First-principles data

When the etch step (*Si)2(*SiCl)SiCl + H2O(g) → (*Si)2SiCl(OH) + *SiHCl (H2O breaking the Si-Si dimer bond) on Cl-Si(100) surface (2×1, 1 Cl on each dimer atom) (supercell cross-section 1.18 nm²) is calculated with HSE06-D3(BJ)//r2SCAN+rVV10 (remark: its k-points omit Γ, so the gap may be too wide), the computed band gap of the thin slab before the reaction step, including surface states is 1.96 eV, the vacuum-referenced highest occupied eigenvalue of the slab prior to the step is -6.54 eV, the vacuum-aligned LUMO level of the starting slab is -4.58 eV, the computed thin-slab band gap including surface states at the transition state is 1.90 eV and the computed E_gap (thin slab, incl. surface states, products adsorbed) is 1.97 eV. We ran HSE06-D3(BJ)//r2SCAN+rVV10 on the reaction O-SiH3* + H → O-SiH2* + H2 (hydrogen abstraction by a radical; following O-H* + SiH3(NiPr2) → O-SiH3* + HNiPr2; the grafted Si is bonded to one O of the surface) on OH-terminated α-cristobalite SiO₂(101) with 4.9 OH nm⁻² as single silanols (slab area 1.63 nm² per cell) and found that its computed thin-slab band gap including surface states before the reaction is 7.51 eV, its position of the slab's highest filled level on the vacuum scale prior to the reaction step is -8.85 eV, its E_LUMO − E_vac of the slab before reaction is -1.34 eV, its computed band gap of the thin slab at the transition state (surface states included) is 5.38 eV, its computed band gap of the thin slab after the reaction step (surface states included, any gas-phase product removed) is 3.01 eV and its ε_HOMO of the product slab relative to the vacuum level after removal of any volatile product is -6.06 eV. We ran HSE06-D3(BJ)//r2SCAN+rVV10 on the etch step (*N)2SiF2 + HF(g) + HF(g) → (*N)SiF3 + *NH + HF(g) (HF breaking the Si-N back bond, with a second HF as the proton's relay; once the site has reacted with 1 HF) on a-Si₃N₄ (NH₂ areal density = 4.3 nm⁻², NH areal density = 4.3 nm⁻²) (fourfold-coordinated Si, initially 1.59/1.61 Å from its F neighbors and 1.73/1.75 Å from its N neighbors, 1.73 Å bond dissociates, 1.16 nm² simulation cell) (remark: one patch of a glass that a learned potential made; one site of one small amorphous model; the surface is metastable, as it has a lower form) and found that its computed band gap of the thin slab before the reaction step, including surface states is 4.71 eV, its vacuum-referenced highest occupied eigenvalue of the slab prior to the step is -5.53 eV and its vacuum-aligned LUMO level of the starting slab is -0.82 eV.